Calculations on ScZr2Ni4Ge2Si2 [Immm] with DFT (r2SCAN) yield an elastic constant (C11) of 299 GPa, an elastic constant (C12) of 109 GPa, an elastic constant (C13) of 90.3 GPa, an elastic constant (C22) of 276 GPa, an elastic constant (C23) of 82.6 GPa and an elastic constant (C33) of 312 GPa.